DFT results

[DFT (r2SCAN)] orthorhombic Sr2CuO3 (distrontium cuprate) (Immm, orthorhombic), uniaxially strained by -1% along [001]: d_max from Cu to its first coordination shell = 1.972 Å, average lateral strain = 0.303 %